Simulation summary

We ran r2SCAN on Ag at the (11-23)[1-100] symmetric tilt grain boundary in hcp Ru (one solute atom per 0.83 nm²) (remark: not checked against measurements; the host has moments that may be an artifact) and found that its ΔE_seg,FS from substitutional bulk Ru, minimum-energy site on either fracture surface, negative if bound is -2.60 eV.